Q: What does LDA give for tetragonal In3CuO (indium copper oxide) in P4/mbm?
A: The lowest Γ-point phonon frequency excluding acoustic modes (imaginary reported as negative) is -216.5 cm-1.